Computed values

crystal; symmetry; system; functional; remark; result
wurtzite AlN; P63mc; Ni on Al's site, charge 0, spin 3/2, about C3v symmetry, nucleus: N with 3 Al at 1.88 Å and 1 Ni at 1.95 Å, 1.95 Å from the atom with the most spin, mean of 4 alike; PBEsol on HSE06 geometries; -; "¹⁴N Fermi contact hyperfine constant 6.61 MHz; ¹⁴N anisotropic hyperfine constant b (A∥ = a + 2b) 2.64 MHz; CQ(¹⁴N) 1.35 MHz; spin density integrated over the atom's Voronoi cell 0.247 electrons"
wurtzite GaN; P6_3mc, no. 186; defect pair of a substitutional B impurity at the Ga site and a substitutional F impurity at the N site, charge +1, spin 1/2, about C1 symmetry, nucleus: N with 4 Ga at 1.94 to 1.96 Å, 1.96 Å from the atom with the most spin; r²SCAN on HSE06 geometries; "this charge is never the stable one; in a test radical the isotropic part was over 25% off the all-electron value"; "¹⁴N Fermi contact hyperfine constant 25.5 MHz; ¹⁴N anisotropic hyperfine constant b (A∥ = a + 2b) 2.25 MHz"